Calculated properties

non-crystalline HfO₂ with 6.7 surface OH groups per square nanometer, reaction O-H* + HfCp(NMe2)3 → O-Hf(C5H5)(NMe2)2* + HNMe2 (HfCp(NMe2)3 = (cyclopentadienyl)tris(dimethylamido)hafnium) at a full inhibitor layer of 1,3-dimethylimidazol-2-ylidene (bound by IMe + H* → C5H9N2*; 0.8 per nm²), 1.19 nm² cell by ωB97M-V//r²SCAN+rVV10 (remark: not checked against measurements; one patch of a glass that a learned potential made; the top may be a constrained point on the way into the layer) => transition-state energy (relative to the separated reactants) -1.06 eV, shift of the transition-state energy by the inhibitor (inhibited less uninhibited surface, each at its best site) 0.75 eV
non-crystalline SiO₂ with 4.1 surface OH groups per square nanometer, reaction O-[C6H12BO2]* + MoO2Cl2 → O-MoOCl2(O[C6H12BO2])* at a full inhibitor layer of pinacolborane (bound by HBpin + H* → BC6H12O2* + H2; 2.8 per nm²), 1.45 nm² cell by r²SCAN+rVV10 (remark: not checked against measurements; an unconfirmed saddle; one patch of a glass that a learned potential made; the reference layer relaxed to a lower form; the slab has a lower form) => transition-state energy (relative to the separated reactants) 0.53 eV, activation barrier (from the adsorbed state) 0.99 eV
clean (110) facet of Mo, reaction [C4H9S]* + Hf(NMe2)4 → NMe2* + [C4H9S]Hf(NMe2)3 (Hf(NMe2)4 = tetrakis(dimethylamido)hafnium) at a full inhibitor layer of butanethiol (bound by BuSH → C4H9S* + ½ H2; 5.9 per nm²), 1.54 nm² cell by optB88-vdW//r²SCAN+rVV10 (remark: not checked against measurements; an inhibitor lifts off the surface, over an unknown barrier; from a constrained structure, not a true saddle) => transition-state energy (relative to the separated reactants) 5.96 eV, activation barrier (from the adsorbed state) 6.77 eV
pristine TiN(100), reaction [C2H6N]* + Ru(dmbd)(CO)3 → [C2H6N]Ru(dmbd)(CO)2* + CO (Ru(dmbd)(CO)3 = tricarbonyl(2,3-dimethylbutadiene)ruthenium) at a full inhibitor layer of bis(dimethylamino)dimethylsilane (bound by SiMe2(NMe2)2 → SiC4H12N* + C2H6N*; 1.1 per nm²), 1.78 nm² cell by r²SCAN+rVV10 (remark: not checked against measurements; from a constrained structure, not a true saddle; its electronic state is in doubt) => transition-state energy (relative to the separated reactants) 1.08 eV, activation barrier (from the adsorbed state) 2.15 eV
clean (111) facet of Cu, reaction [C6H13S]* + Hf(NMe2)4 → NMe2* + [C6H13S]Hf(NMe2)3 (Hf(NMe2)4 = tetrakis(dimethylamido)hafnium) at a full inhibitor layer of hexanethiol (bound by HexSH → C6H13S* + ½ H2; 6.1 per nm²), 1.48 nm² cell by optB88-vdW//r²SCAN+rVV10 (remark: not checked against measurements; a surface atom is drawn up, over an unknown barrier; an inhibitor lifts off the surface, over an unknown barrier; from a constrained structure, not a true saddle) => transition-state energy (relative to the separated reactants) 2.57 eV, activation barrier (from the adsorbed state) 3.21 eV
amorphous Al2O3 with 7.2 OH per nm², reaction [C2H3O2]* + Hf(NMe2)4 → NMe2* + [C2H3O2]Hf(NMe2)3* (Hf(NMe2)4 = tetrakis(dimethylamido)hafnium) at a full inhibitor layer of acetic acid (bound by AcOH + OH* → C2H3O2* + H2O; 5.4 per nm²), less one molecule per cell,, 1.11 nm² cell by HSE06-D3(BJ)//r²SCAN+rVV10 (remark: not checked against measurements; one patch of a glass that a learned potential made; the reference layer relaxed to a lower form; the slab has a lower form) => transition-state energy (relative to the separated reactants) 0.84 eV, activation barrier (from the adsorbed state) 1.85 eV
clean (0001) facet of Ru, reaction Ru(EtCp)2 → C14H17Ru* + H* (by C-H scission; Ru(EtCp)2 = bis(ethylcyclopentadienyl)ruthenium) at a full inhibitor layer of ethanol (bound by EtOH → C2H5O* + ½ H2; 5.7 per nm²), 1.57 nm² cell by r²SCAN+rVV10 (remark: not checked against measurements; the inhibitors move aside, over an unknown barrier) => transition-state energy (relative to the separated reactants) 0.94 eV, activation barrier (from the adsorbed state) 1.59 eV, shift of the transition-state energy by the inhibitor (inhibited less uninhibited surface, each at its best site) 3.23 eV, reaction energy (from the separated reactants to the adsorbed products) -0.08 eV
amorphous Si3N4 with 4.3 NH2 and 4.3 NH per nm², reaction [C6H4N3]* + Mo(CO)6 → [C6H4N3]Mo(CO)5* + CO at a full inhibitor layer of benzotriazole (bound by benzotriazole + NH2* → C6H4N3* + NH3; 3.4 per nm²), 1.16 nm² cell by ωB97M-V//r²SCAN+rVV10 (remark: not checked against measurements; its edge-sharing tetrahedra may be unusually reactive; one patch of a glass that a learned potential made; other bonds change too; the slab has a lower form) => transition-state energy (relative to the separated reactants) 0.93 eV, activation barrier (from the adsorbed state) 1.63 eV, reaction energy (from the separated reactants to the adsorbed products) 0.41 eV, reaction energy (from the separated reactants to the separated products) 0.43 eV
non-crystalline TiO₂ with 4.1 surface OH groups per square nanometer, reaction O-H* + Ru(EtCp)2 → O-Ru(EtCp)* + EtCpH (Ru(EtCp)2 = bis(ethylcyclopentadienyl)ruthenium) at a full inhibitor layer of aniline (bound by aniline + OH* → C6H6N* + H2O; 2.7 per nm²), less one molecule per cell,, 1.46 nm² cell by r²SCAN+rVV10 (remark: not checked against measurements; an unconfirmed saddle; one patch of a glass that a learned potential made) => transition-state energy (relative to the separated reactants) 0.98 eV, activation barrier (from the adsorbed state) 2.12 eV, shift of the transition-state energy by the inhibitor (inhibited less uninhibited surface, each at its best site) 0.58 eV
monoclinic ZrO₂(1̄11), hydroxylated (4.5 bridging OH per nm²), reaction [C4H10O3P]H* + HfCl4 → [C4H10O3P]HfCl3* + HCl at a full inhibitor layer of butylphosphonic acid (bound by BuPO3H2 + OH* → PC4H10O3* + H2O; 4.5 per nm²), less one molecule per cell,, 1.33 nm² cell by optB88-vdW//r²SCAN+rVV10 (remark: not checked against measurements; an unconfirmed saddle; the reference layer relaxed to a lower form) => transition-state energy (relative to the separated reactants) -0.11 eV, activation barrier (from the adsorbed state) 0.60 eV
clean Si(001)-2×1 with a single Sn atom at the nearest non-bonded equivalent surface site, reaction PH3(g) → PH2* + H* (dissociative adsorption) at the two atoms of one dimer (bare Si and bare Si), 2.36 nm² cell by r²SCAN+rVV10 (remark: this method missed its lab check on barriers) => transition-state energy (relative to the separated reactants) -0.53 eV, reverse barrier 1.79 eV
clean (110) facet of W, reaction HfCp(NMe2)3 → C11H22HfN3* + H* (by C-H scission; HfCp(NMe2)3 = (cyclopentadienyl)tris(dimethylamido)hafnium) at a full inhibitor layer of trimethoxy(phenyl)silane (bound by SiPh(OMe)3 → SiC9H13O3* + ½ H2; 1.3 per nm²), less one molecule per cell,, 1.48 nm² cell by rev-vdW-DF2//r²SCAN+rVV10 (remark: not checked against measurements; an unconfirmed saddle) => transition-state energy (relative to the separated reactants) -1.00 eV, activation barrier (from the adsorbed state) 0.41 eV, shift of the transition-state energy by the inhibitor (inhibited less uninhibited surface, each at its best site) 1.67 eV